DFT results

C2H2 adsorbed on bare CoSi2(111), ending in a Si-Co-Si trilayer, coverage 0.91 per nm², intact by vdW-DF2 => minimum C-Si distance between adsorbate C and surface Si 1.89 Å
CH adsorbed on C49 TiSi2(021) with Si termination (a < c < b setting) by rev-vdW-DF2 => nearest surface Si distance from adsorbate C 1.84 Å, nearest surface Ti distance from adsorbate C 2.41 Å, d(C–H) in the adsorbate 1.10 Å
CH3C(CH2)(CH3)N on Si-terminated tetragonal MoSi2(112) with 7.3 preadsorbed N atoms per nm², supercell area of 1.24 nm² by rev-vdW-DF2 (remark: the surface itself rearranges; the layer rearranges into a higher form than its reference, and a lower one may exist; the layer has a lower arrangement that the search missed; may include a further rebuilding of the surface) => nearest surface Si distance from adsorbate C 1.90 Å, nearest surface Si distance from adsorbate N 1.73 Å, maximum C-C bond length within the adsorbate 1.55 Å, d(C–N) in the adsorbate 1.49 Å
CH3C(CH)NCHCH on the Ni/Si-terminated NiSi(010) surface (b < a < c setting) by rev-vdW-DF2 => nearest surface Si distance from adsorbate C 1.86 Å, nearest surface Si distance from adsorbate N 1.81 Å, maximum C-C bond length within the adsorbate 1.50 Å, longest carbon-nitrogen bond length in the adsorbate 1.41 Å